DFT results

At the GGA-PBE level, a sheet of BiSbSe2Te (+3% biaxial strain in its plane) shows a valence band maximum below the vacuum level of 5.84 eV.
At the PET-OMat-S (machine-learned potential) level, W2NiCuAl4 (P4/mmm) (+1.6% biaxial strain in the (001) plane, other dimensions held) shows an energy difference ΔE with respect to the unstrained lattice of 8.116 meV atom⁻¹ and a half-trace of the in-plane stress tensor (compression negative) of 5.898 GPa.
According to HSE06@PBE, Hf3ZrO8 (Pmm2) has a computed band gap of 6.38 eV.
According to HSE06@PBE, GaAlS₃ (Cm, no. 8) has a computed min. direct gap of 2.345 eV.
At the GGA-PBEsol level, ZrCo₄Al₈ (I4/mmm, no. 139) shows a D_calc of 5.115 g/cc, a mean NN distance of 2.510 angstrom, a lattice parameter a of 8.377 angstrom, a unit-cell parameter c of 5.022 angstrom and a ⟨d⟩ from the Zr site to its 20 NNs of 3.094 angstrom.
According to rev-vdW-DF2, GeSiP₂ (R3m, no. 160) has a D_calc of 2.893 g/cc, a mean NN distance of 2.294 angstrom, a lattice parameter a of 3.590 angstrom, a unit-cell parameter c of 25.10 angstrom and a ⟨d⟩ from the Ge site to its 3 NNs of 2.402 angstrom.
According to GGA-PBEsol, Al₃PAs₂ (Imm2, no. 44) (-2% strain applied along the [010] axis) has a static dielectric constant ε_0 of 11.1.
According to PBE+D3, CdSnN₂ (cadmium tin nitride) (P4̄m2, no. 115) (remark: doubtful) has a c44 of 66.92 GPa, a ν_VRH of 0.316, a polycrystalline longitudinal elastic wave velocity v_l of 5.101 km/s, a speed of sound (shear waves, polycrystal) of 2.647 km/s and a θ_D from elastic constants of 349.1 K.
At the rSCAN level, YCl₃ (yttrium chloride) (P6₃/m, no. 176) shows a computed band gap of 4.51 eV.
According to GGA-PBE, RuNiAl₃ (I4mm, no. 107) (under biaxial strain of -1% in the (110) plane) has an ε_zz (z normal to the (110) plane) of 0.648 %.
According to GGA-PBE, Ba₂ZnBi₂ (Ibam, no. 72) has a heat of formation of -0.76 eV/atom.
According to HSE06@PBE, MgHfN2 (I-42d) has a computed band gap of 3.70 eV.
At the r2SCAN+rVV10 level, InFe₃O₆ (R3, no. 146) (remark: doubtful: it includes the strain energy of another functional's geometry) shows a heat of formation of -1.75 eV/atom.
According to GGA-PBEsol, a nanosheet of Sc₂BiSbSe₄Te₂ (biaxial in-plane strain ε = -1%) has a directionally averaged hole effective mass (harmonic mean) of 0.395 m_e, an energy difference ΔE with respect to the unstrained lattice of 1.729 meV atom⁻¹ and a mean in-plane 2D stress (positive = tensile) of -0.941 N/m.
At the GGA-PBEsol level, CrTiCN (R3m, no. 160) (remark: doubtful) shows a magnetic moment per atom of 0.45 μ_B/atom.
At the AM05 level, MnAu₂ (I4/mmm, no. 139) (under 15 GPa) shows a DOS within ~0.2 eV of E_F of 0.294 states/eV per atom, a mean carrier speed at the Fermi energy of 8.253 10⁵ m/s, a spin polarization near the Fermi level of 1.11 % and a largest on-site spin moment of 3.838 Bohr magnetons. In the lab, MnAu2 (tetragonal, I4/mmm) at ambient pressure shows an ordered moment of 3.04 μB (for Mn, 290 K).